At the PET-OMAD-S+D3(BJ) (machine-learned potential) level, GaLiSTe (space group I2$_{1}$2$_{1}$2$_{1}$) shows a formation energy of -0.81 eV per atom.

At the DFT (PBEsol) level, Y4MgZn (space group P4/mmm) shows an average volume per atom of 26.6 Å3/atom.